Calculated properties

HSE06 predicts that wurtzite AlN with Mg on 16.7% of the cation sites and Sn on 16.7% of the cation sites (stress-free, one quasi-random Al32Mg8Sn8N48 cell, single domain) (remark: the same calculation in r2SCAN+rVV10 missed its lab check) has a piezoelectric constant d33 of 6.8 pm/V, a piezoelectric constant d31 of -2.9 pm/V, a piezoelectric constant d15 of -3.8 pm/V and a piezoelectric constant d33,f of a clamped film (along c) of 4.94 pm/V.
ωB97M-V/C-PCM//B3LYP-D4 predicts that the aqueous cleavage of the Zn-O bond of Zn(OH)(H2O)2-OGa(OH)2(H2O) (a cluster model of an oxide of In, Ga, Zn or Sn, such as IGZO or ITO) by oxalic acid (3 further explicit waters, etchant at 1 mol/L, a path on which the metal first binds the new group) (remark: this method missed its lab check; in ωB97M-V/SMD it lies below a neighboring minimum, so is no barrier from that side; a structure keeps a stray imaginary mode; includes the metal's uptake of water; the metal may hold too few waters; forms with a further bridge, which can be much lower, were left out) has a Gibbs energy of the third transition state relative to the separated reactants (H transfer, 25 °C) of -64.9 kJ/mol.
PBEsol ΔSCF on r²SCAN+rVV10 geometries predicts that an O atom (in a molecule with no bond to the surface; bonded to C; accepting 2 H bonds from O) of intact adsorbed acetylacetone (enol) on α-cristobalite SiO₂(101) surface with 4.9 single silanol groups per nm² (θ = 0.61 nm⁻²) (remark: its lab check passed, but had no case like this) has a core-level O 1s binding energy (from the vacuum level of the adsorbate-free surface, calibrated to one measured line) of 537.91 eV and a core-level O 1s binding-energy shift (relative to the substrate's own line) of -0.03 eV.
r²SCAN+rVV10 gives a 2-atom Ni cluster on CH₃-terminated Si(111), with one CH₃ per top-layer Si atom (lowest-energy isomer identified, without surface reaction) (remark: this method missed its lab check; may include a change of the surface itself; an atom lies within the surface) an energy per atom relative to the bulk metal of 1.55 eV and a binding energy per atom against free atoms (positive if bound) of 3.30 eV.
PBEsol (partly with r²SCAN force constants) + T-matrix and Boltzmann transport gives Ag on Si's site in 3C-SiC (F-43m) (neutral, 3 unpaired electrons) (remark: the same calculation in r2SCAN missed its lab check; leaves out scattering by the defect's spin or reorientation; may not be converged in the phonon mesh; rough, as it's largely extrapolated to long waves; from a small supercell, whose images affect the defect strongly) a lattice thermal conductivity at 300 K (1e21 defects/cm³) of 60.9 W/(m K).
optB88-vdW//r²SCAN+rVV10 predicts that the reaction [C4H10O3P]H* + MoO2Cl2 → [C4H10O3P]MoO2Cl* + HCl at a full inhibitor layer of butylphosphonic acid (bound by BuPO3H2 + OH* → PC4H10O3* + H2O; 4.5 per nm²) on hydroxylated monoclinic ZrO2(-111), with 4.5 bridging OH per nm² (1.33 nm² cell) (remark: not checked against measurements; an unconfirmed saddle; the reference layer relaxed to a lower form) has a transition-state energy (relative to the separated reactants) of 0.24 eV and an activation barrier (from the adsorbed state) of 0.89 eV.
RPBE on rescaled r²SCAN geometries predicts that an extra Cl atom in amorphous Ti42Si8N50 (in one cell, at the highest saddle of the easiest endless path, with nearby atoms Ti 2.24, Ti 2.37, Si 2.44, Ti 2.47, N 2.57 Å away, without zero-point energy) (remark: not checked against measurements; a most stable site has a host atom moved to another place, and a lower one may have been missed; for H in metallic glasses such barriers are mostly above the measured ones; a learned potential made the glass) has an activation energy of diffusion of 3.04 eV.
PBE0-D3(BJ) predicts that gaseous YCp2H has a dipole moment of 2.33 D, a HOMO energy of -6.27 eV, a theoretical HOMO-LUMO gap of 4.88 eV, a zero-point energy of 451.5 kJ/mol, a standard entropy at 298 K of 434 J/(mol K) and a harmonic wavenumber of the strongest infrared band of 1398 cm-1.
PBEsol predicts that perovskite SrTiO₃:Zn,La (1 Zn_Ti + 2 La_Sr per 8 f.u.) (most stable configuration found, fully relaxed, P1 symmetry, pseudocubic a ≤ b ≤ c) (remark: the same calculation in r2SCAN+rVV10 missed its lab check; the cell is polar, so this may be a frozen ferroelectric's response; omits the quantum motion that keeps real SrTiO3 non-polar) has a soft-mode frequency along a of 129 cm-1, a soft-mode frequency along b of 95 cm-1, a soft-mode frequency along c of 63 cm-1, a soft-mode share of the ionic permittivity along a of 0.23, a soft-mode share of the ionic permittivity along b of 0.19 and a soft-mode share of the ionic permittivity along c of 0.11.
PBEsol with spin-orbit coupling predicts that single-layer Ga₂S₃ with an α-In₂Se₃-type structure (under -2% biaxial strain, relaxed from a polar initial structure, fourfold-coordinated metal at the bottom and sixfold-coordinated metal on top) (remark: not checked against measurements) has a theoretical band gap of 1.67 eV.
HISS gives F-doped amorphous In-Zn-O (one F_O, In:Zn = 5:1) (O site, original bond lengths 1.93 Å (Zn), 2.10 Å (In), 2.14 Å (In)) (remark: a learned potential made the glass; not checked against measurements; one site in one model; the ion has left its site, so it's more like an interstitial near a neutral vacancy; includes a lasting rearrangement of the glass) a transition level below conduction band (+1/-1) of -1.00 eV.
HSE06 on r²SCAN geometries gives a Ga atom (neighbours O at 1.83, 1.85 and 1.87 Å; nearest metal Zn at 2.88 Å; 1.8 Å from the defect) with the most spin in its sphere at an O vacancy (charge +1; the missing O was bonded to 1 Ga and 2 Zn; nearest metals Ga at 1.8 Å, Zn at 2.1 Å, Zn at 2.2 Å, Ga at 2.9 Å and Ga at 3.3 Å) in amorphous Ga-Zn oxide (Ga:Zn = 1:1) (remark: not checked against measurements; a learned potential made the glass; this method's Ga and In couplings were 30 to 70% too small in two measured radicals; the isotropic part lacks core polarization; this form is never the stable one in HSE06) an isotropic ⁶⁹Ga hyperfine coupling of 1127 MHz, a principal ⁶⁹Ga hyperfine value (smallest in size) of 1082 MHz, a principal ⁶⁹Ga hyperfine value (middle in size) of 1089 MHz and a principal ⁶⁹Ga hyperfine value (largest in size) of 1210 MHz.